{"compound": "Ga₆PAs₅", "space_group": "R3, No. 146", "method": "DFT-HSE06", "formation energy per atom [eV per atom]": -0.47}
{"compound": "Nb₂GeSTe", "space_group": "P3m1, No. 156", "method": "optB88-vdW", "formation energy per atom [eV per atom]": -0.49}
{"compound": "PdGeSe₄", "space_group": "P2/m, No. 10", "method": "rev-vdW-DF2", "formation energy per atom [eV per atom]": -0.22}
{"compound": "Pt₂NiSi₂", "space_group": "P3m1, No. 156", "method": "DFT-PBEsol", "formation energy per atom [eV per atom]": -0.34}
{"compound": "CoPtMn2", "space_group": "I-4m2", "method": "DFT-PBEsol", "remark": "doubtful: it relaxed to a cell whose proportions differ from the given one's by over 8%", "formation energy per atom [eV per atom]": -0.16}
{"compound": "Ti₄InSn", "space_group": "P6̄m2, No. 187", "method": "LAK", "formation energy per atom [eV per atom]": -0.19}
{"compound": "NaScO₂", "space_group": "R3̄m, No. 166", "method": "RPA@r2SCAN", "formation energy per atom [eV per atom]": -2.87}
{"compound": "Mg6Co2Ag", "space_group": "P-3m1", "method": "SCAN+rVV10", "formation energy per atom [eV per atom]": -0.01}
{"compound": "YPd", "space_group": "Cmcm", "method": "DFT-r2SCAN", "formation energy per atom [eV per atom]": -0.95, "measured": "YPd (phase not stated): formation enthalpy -190 kJ/mol (298 K, high temperature calorimetry)"}
{"compound": "Ti₅Mo₄Ru", "space_group": "P4/mmm, No. 123", "method": "DFT-r2SCAN", "formation energy per atom [eV per atom]": -0.18}
{"compound": "ZrSnS₂Se₂", "space_group": "P3̄m1, No. 164", "method": "r2SCAN+D3(BJ)", "formation energy per atom [eV per atom]": -1.11}
{"compound": "ordered V₂Al₀.₅Ga₀.₅", "space_group": "Cmmm, No. 65", "method": "DFT-PBEsol", "formation energy per atom [eV per atom]": -0.20}
{"compound": "Pb₂Zr₃O₈", "space_group": "C2/m, No. 12", "method": "SevenNet-l3i5 (machine-learned potential)", "formation energy per atom [eV per atom]": -2.61}
{"compound": "ordered In₀.₅Ga₀.₅Se", "space_group": "P4/mmm, No. 123", "method": "DFT-r2SCAN", "formation energy per atom [eV per atom]": -0.46}
{"compound": "C₈H₄Br₂O₂", "space_group": "C2/c, No. 15", "method": "rVV10", "formation energy per atom [eV per atom]": -0.17}
{"compound": "Zr₃W₂", "space_group": "I4/mmm, No. 139", "method": "r2SCAN+SOC", "formation energy per atom [eV per atom]": 0.25}